## gas-phase dissociative ionization e⁻ + SbCl2(NHMe) → SbCl(NHMe)⁺ + Cl + 2 e⁻
PBE0-D3(BJ)//ωB97X-D3(BJ) results
remark: not checked against measurements
E_th (thermochemical, 0 K): 10.51 eV

## gas-phase dissociative ionization e⁻ + HfF4(PMe3) → HfF4⁺ + PMe3 + 2 e⁻
B2GP-PLYP-D3(BJ)//ωB97X-D3(BJ) results
remark: not checked against measurements
E_th (thermochemical, 0 K): 15.28 eV

## the gas-phase dissociative ionization e⁻ + SiH(NHtBu) → Si(NHtBu)⁺ + H + 2 e⁻
B2GP-PLYP-D3(BJ)//ωB97X-D3(BJ) results
remark: not checked against measurements
E_th (thermochemical, 0 K): 9.33 eV

## gas-phase dissociative electron attachment e⁻ + Ru(allyl)(CO)2 → Ru(CO)2 + allyl⁻
r2SCAN-D4//ωB97X-D3(BJ) results
remark: not checked against measurements
E_th (thermochemical, 0 K): 2.69 eV

## gas-phase dissociative electron attachment e⁻ + GeMeBr3 → GeBr3⁻ + CH3
ωB97M-V//ωB97X-D3(BJ) results
remark: not checked against measurements
E_th (thermochemical, 0 K): -0.69 eV

## AlCl(SH) + Cl⁻ channel of DEA to gaseous AlCl2(SH)
PBE0-D3(BJ)//ωB97X-D3(BJ) results
remark: not checked against measurements
E_th (thermochemical, 0 K): 1.32 eV

## the gas-phase dissociative ionization e⁻ + GaCl2(NMe2) → GaCl(NMe2)⁺ + Cl + 2 e⁻
ωB97M-V//ωB97X-D3(BJ) results
remark: not checked against measurements
E_th (thermochemical, 0 K): 11.58 eV

## BrO + O⁺ + 2e⁻ channel in the electron ionization of gas-phase BrO2
PBE0-D3(BJ)//ωB97X-D3(BJ) results
remark: not checked against measurements
E_th (thermochemical, 0 K): 15.88 eV